DFT-PBEsol predicts that NiCu (Cmmm) has a density of 9.353 g/cm³, a mean distance to the nearest neighbour of 2.420 Å, a lattice constant a of 2.582 Å, a lattice constant b of 4.093 Å, a lattice constant c of 4.106 Å and a shortest distance from Ni to another atom of 2.420 Å.
DFT (LDA) predicts that NiBrI (R3m) has a largest spin moment on one atom of 1.206 μB.